Computed values

Crystal & Space group & Case & Theory & Remark & Result \\
\hline
GaSb & I-4m2 & -1.5% uniaxial strain along [110] & PET-MAD-S 1.6 (machine-learned potential) & - & energy relative to the unstrained cell 1.771 meV/atom; uniaxial stress, positive in tension -1.592 GPa \\
Ag3Cu5O4 & Cm & +1.5% biaxial strain in the (001) plane & GGA-PBEsol & - & energy relative to the unstrained cell 0.665 meV/atom; mean in-plane stress, positive in tension 0.525 GPa \\
ordered Mg$_{0.5}$Zn$_{0.5}$O & No. 26 & under +4.5% shear between [001] and [100] & PET-MAD-S 1.6 (machine-learned potential) & - & energy relative to the unstrained cell 3.546 meV/atom; shear stress 2.089 GPa \\
MoZr$_3$N$_4$ & No. 65 & uniaxial ε_[010] = +1.5%, ε$_⊥$ = 0 & PET-OMAD-S (machine-learned potential) & - & energy relative to the unstrained cell 4.248 meV/atom; uniaxial stress, positive in tension 7.699 GPa \\
L10 NiCu & - & +3% uniaxial strain parallel to [100] & r²SCAN & - & energy relative to the unstrained cell 4.989 meV/atom; uniaxial stress, positive in tension 4.377 GPa \\
defect chalcopyrite CdGa2Se4 & I-4 & +1% biaxial strain in the (110) plane & SevenNet-l3i5+D3(BJ) (machine-learned potential) & - & energy relative to the unstrained cell 1.080 meV/atom; mean in-plane stress, positive in tension 0.679 GPa \\
hexagonal NbSi$_2$ & - & -3.6% biaxial strain in (0001), no Poisson relaxation & MACE-MPA-0 (machine-learned potential) & - & energy relative to the unstrained cell 63.46 meV/atom; mean in-plane stress, positive in tension -21.20 GPa \\
ordered Al$_{0.75}$Ga$_{0.25}$P & No. 8 & +2.4% uniaxial strain parallel to [010] & GFN1-xTB (tight binding) & - & energy relative to the unstrained cell 3.730 meV/atom; uniaxial stress, positive in tension 2.248 GPa \\
Zn$_2$MgO$_3$ & No. 8 & -1.6% (001) biaxial strain & rigid-ion Morse (force field) & - & energy relative to the unstrained cell 3.364 meV/atom; mean in-plane stress, positive in tension -2.959 GPa \\
MoWS$_2$Se$_2$ & No. 6 & -1% (001) biaxial strain & rev-vdW-DF2 & doubtful: it includes the strain energy of another functional's geometry & energy relative to the unstrained cell 8.941 meV/atom \\
CrMnV2O8 & C2/m & +1% biaxial strain in the (001) plane, other dimensions held & MACE-MPA-0 (machine-learned potential) & - & energy relative to the unstrained cell 1.783 meV/atom; mean in-plane stress, positive in tension 2.239 GPa \\
Mo2S3Te & P3m1 & +1.5% uniaxial strain along [0001] & PET-OMat-S+D3(BJ) (machine-learned potential) & - & energy relative to the unstrained cell 0.688 meV/atom; uniaxial stress, positive in tension 0.736 GPa \\
HfO2 & P3121 & +1.5% shear strain between [11-20] and [1-100] & PET-MAD-S 1.6 (machine-learned potential) & - & energy relative to the unstrained cell 8.309 meV/atom; shear stress 0.169 GPa \\
Cr$_2$Te$_3$ & No. 148 & +2.4% uniaxial strain parallel to [0001] & SevenNet-l3i5 (machine-learned potential) & - & energy relative to the unstrained cell 1.762 meV/atom; uniaxial stress, positive in tension 0.907 GPa \\
ordered AlAs$_{0.5}$Sb$_{0.5}$ & No. 8 & +1.6% (100) biaxial strain & GGA-PBEsol & - & energy relative to the unstrained cell 5.145 meV/atom; mean in-plane stress, positive in tension 1.975 GPa \\
ordered W$_{0.5}$Mo$_{0.5}$O$_3$ & No. 225 & -2.4% (001) biaxial strain & GGA-PBEsol & - & energy relative to the unstrained cell 32.28 meV/atom; mean in-plane stress, positive in tension -17.49 GPa \\